Calculated properties

Formula & Case & Functional & Remark & Result \\
\hline
thermal Ni$_2$Al$_3$ ALD with the Ni(PF$_3$)$_4$–Al(N(CH$_3$)$_2$)3–H$_2$ pulse sequence on the Al-terminated Ni$_2$Al$_3$(10$\bar{1}$1) starting surface & doses: 10 Pa for 2 s then 100 Pa for 10 s then 100 Pa for 10 s, with 5 s purges & a mean-field microkinetic model on optB88-vdW//rev-vdW-DF2 (worse than guessing on published processes) & this model missed its lab check; no growth of Ni2Al3, with solid AlN favoured; that may be false, as this functional puts deposition too far uphill & net Al growth per cycle (100 °C) 0.00 atoms/nm²; net Ni growth per cycle (100 °C) 0.00 atoms/nm² \\
thermal ALD of CuAl on Al/Cu-terminated η2-CuAl(001) (axes b < c < a) from [Cu(iPr-amd)]2, then Al(N(CH3)2)3, then H2 & doses: 10 Pa for 2 s then 100 Pa for 10 s then 100 Pa for 10 s, with 5 s purges, iPr-amd: N,N'-diisopropylacetamidinate & a mean-field microkinetic model on optB88-vdW//rev-vdW-DF2 (worse than guessing on published processes) & this model missed its lab check; growth from the precursor alone may be false; the precursor already loosens a ligand as it lands; the model has no sink for the precursor's carbon, so any that stays limits growth; the cycles deposit an excess of the co-reactant's metal, off the film's composition, with solid C favoured; the amount may depend on the film's assumed reach; the co-reactant alone keeps depositing its own metal & net Al growth per cycle (400 °C) 3.4e+06 atoms/nm²; net Cu growth per cycle (400 °C) 6.6 atoms/nm² \\
thermal ALD of NiAl on Al-terminated NiAl(100) from NiCp(NO), then AlH3(N(CH3)3) & doses: 10 Pa for 2 s then 100 Pa for 10 s, with 5 s purges & a mean-field microkinetic model on r²SCAN+rVV10//rev-vdW-DF2 (worse than guessing on published processes) & this model missed its lab check; growth from the precursor alone may be false; the precursor already loosens a ligand as it lands; the model has no sink for the precursor's carbon, so any that stays limits growth; saturation is unsure, as dense layers rebuild the surface; the cycles deposit an excess of the co-reactant's metal, with solid Al2O3 favoured; not yet steady & net Al growth per cycle (300 °C) 210000 atoms/nm²; net Ni growth per cycle (300 °C) 0.00 atoms/nm² \\